Simulation summary

B3PW91 run on rock-salt BaSe in Fm-3m finished: calculated Eg^dir = 3.496 eV [experiment: smallest direct gap 3.66 eV (NaCl type, single crystal, 2 K, direct gap at X point)]
PET-OMAD-S (machine-learned potential) run on SnInAu in P6₃mc, #186 finished: bulk modulus K = 64 GPa
optB88-vdW run on PbLiBr₃ in P2₁/m, #11 finished: formation energy = -1.46 eV/atom
PET-MAD-S 1.6 (machine-learned potential) run on ZnCdMgO₃ in P3m1, #156, -0.5% biaxial strain parallel to (0001) finished: mean κ_lat (T = 300 K) = 18.30 W/m·K, basal-plane (⊥ c) lattice thermal conductivity at T = 300 K = 22.77 W/m·K, c-axis lattice thermal conductivity at 300 K = 9.380 W/m·K, average κL at 300 K (isotopically pure) = 19.62 W/m·K
r2SCAN run on CuTi₂Zr₃ in P4/mmm, #123 finished: unit cell dimension a = 3.113 Å, lattice parameter c = 11.96 Å, mass per unit volume = 6.203 g/cc, mean NN distance = 2.935 Å, average distance from Cu to its 12 nearest neighbors = 2.935 Å
PET-OMat-S (machine-learned potential) run on Ta3VN2 in P3m1 (remark: without LO-TO splitting) finished: highest phonon wavenumber at q = 0 (without LO–TO splitting) = 565 cm⁻¹
LDA run on Ga₂CuAg in I-4m2, #119 finished: cell volume per atom = 14.5 Å³/atom
r2SCAN+SOC run on CuPdHfSi₂ in I-4m2, #119 finished: D(E) averaged from about 0.2 eV below to about 0.2 eV above EF = 0.253 states/eV per atom